Simulation summary

With r2SCAN, we obtain for an Er-on-Si substitution (Er_Si) in 4H-SiC (4H, Si(k) site, charge state +1, 2 unpaired electrons) (remark: rough, as its electronic state depends on the k-points) a d(Er–C) to the closest C atom of 2.19 angstrom, a distance from Er to each of its 2nd to 3rd closest C neighbors of 2.22 angstrom and a d(Er–C) for the 4th nearest C atom of 2.24 angstrom.